Calculated properties

Task: estimate the r²SCAN ΔSCF on r²SCAN+rVV10 geometries result for a C atom (in C5H7O2, which has no bond to the surface; bonded to O and 2 C; one of 2 alike) of reacted acetylacetone (enol) (split into C5H7O2 (with no bond to the surface) and H (on N)) on AlN(101̄0) with one NH₂ adsorbed at each top-layer Al site and one H at each top-layer N site (adsorbed at a surface density of 1.08 × 10¹⁴ per cm²) (remark: not checked against measurements; other products may be lower).
Answer: core-level C 1s binding-energy shift (relative to C bonded to O and 2 C in gaseous Hacac, C-O 1.25 Å, C-C 1.43 to 1.50 Å) -2.11 eV, initial-state part of the C 1s shift (relative to C bonded to O and 2 C in gaseous Hacac, C-O 1.25 Å, C-C 1.43 to 1.50 Å) -0.88 eV and final-state (screening) part of the C 1s shift (relative to C bonded to O and 2 C in gaseous Hacac, C-O 1.25 Å, C-C 1.43 to 1.50 Å) -1.23 eV

Q: What does DD-PBE0 on HSE06 geometries give for Si on Y's site next to interstitial H in cubic Y2O3 (space group Ia-3) (charge +1, spin 1/2, on the Y site with 6 O at a mean 2.28 Å, about C1 symmetry, nucleus: Y with 6 O at 2.22 to 2.34 Å, 3.57 Å from the atom with the most spin) (remark: this charge is never the stable one)?
A: The net spin on the atom (in its Voronoi cell) is 0.007 electrons.

Task: estimate the r²SCAN with semicore states result for an O atom (bonded to 1 In and 4 Zn at 1.99 to 2.31 Å) in a-InZnO (In:Zn = 1:3) (no defects, quench #7) (remark: such values missed their lab check; a learned potential made the glass).
Answer: quadrupole coupling C_Q of ¹⁷O 1.97 MHz

Task: estimate the PBE0-D3(BJ)/SMD//B3LYP-D4 result for aqueous Si–N hydrolysis of the SiF₃-NHSi(NH₂)₃ cluster model of SiN_x with water as the attacking species (pure water, 3 explicit water molecules added, via the associative pathway) (remark: this method missed its lab check).
Answer: Gibbs energy of the product complex relative to the separated reactants (25 °C) -53.4 kJ/mol